Simulation summary

1. Sn$_{3}$Ni$_{2}$CoPd$_{6}$ (C2/m): DFT (r2SCAN) magnetization M 0.1 μB per atom
2. IrMoO5 (Amm2), at 8 GPa: revTPSS density of states within about 0.2 eV of the Fermi energy 0.241 states/eV per atom
3. Co$_{4}$NbTa (P-6m2): DFT (r2SCAN) density of states within about 0.4 eV of the Fermi energy 1.179 states/eV per atom, spin polarization near the Fermi level -16.88 %, largest local magnetic moment (spin contribution) 1.758 Bohr magnetons, energy per atom referenced to the P63mc atomic arrangement 0.089 meV/atom
4. MoCs$_{2}$Br$_{5}$I (I4mm): hybrid DFT (HSE06) (remark: doubtful: the run may have ended in a false, metastable or unconverged electronic or spin state) computed band gap 0.0 eV
5. AlAgMg$_{2}$Te$_{4}$ (I-42m), -1% biaxial strain parallel to (100): DFT-PBEsol CBM effective mass 0.14 mₑ
6. Sn$_{2}$HfS$_{2}$Se$_{4}$ (P3m1): r2SCAN+D3(BJ) hole effective mass (harmonic mean over directions) 0.592 mₑ, Hill-averaged shear modulus G$_{H}$ 21.73 GPa, VRH-averaged elastic modulus E 53.81 GPa, elastic constant C$_{11}$ 125.6 GPa, elastic constant C$_{12}$ 30.25 GPa
7. Lu2CCl2 (R-3m), +2% uniaxial strain along [1-100], other dimensions held: rev-vdW-DF2 energy difference ΔE with respect to the unstrained lattice 3.559 meV/atom, tension-positive uniaxial stress 2.976 GPa
8. HfCr3C2N2 (C2/m): HISS computed band gap 0.0 eV
9. L12 Pt3Ag (Pm-3m), +2.25% uniaxial strain along [111], other dimensions held: hybrid DFT (HSE06) computed band gap 0.0 eV
10. Sn3O4 (P21/c): MS0 (remark: doubtful: it includes the strain energy of another functional's geometry) enthalpy of formation -1.6 eV atom⁻¹
11. Cd$_{2}$SiTe$_{4}$ (I-42m): MACE-MPA-0 (machine-learned potential) Hill-averaged shear modulus G$_{H}$ 9.99 GPa, VRH-averaged elastic modulus E 25.63 GPa, elastic constant C$_{11}$ 30.13 GPa, elastic constant C$_{12}$ 10.03 GPa, elastic constant C$_{13}$ 17.56 GPa, elastic constant C$_{33}$ 27.32 GPa
12. Al$_{3}$Ga$_{5}$Te$_{3}$Se$_{5}$ (P3m1): vdW-DF3-opt2 computed band gap 0.5 eV
13. IrCoLa (Imma), under 10 GPa: DFT (r2SCAN) maximum distance from Ir to its first-shell neighbors 3.042 Å, volume change -5.570 %
14. Ga$_{2}$Co$_{4}$FeMn (R-3m), R-3m configuration, 100% heteroatomic pairs: DFT (r2SCAN) unit-cell parameter a 4.015 Å, unit-cell parameter c 19.67 Å, mass density 8.816 g/cm^3, mean nearest-neighbour (NN) spacing 2.443 Å
15. AlNi$_{12}$P$_{3}$ (P4/mmm): DFT-PBEsol enthalpy of formation -0.4 eV atom⁻¹
16. C$_{16}$H$_{15}$ (P-1), under 1 GPa: DD-RSH-CAM computed band gap 2.3 eV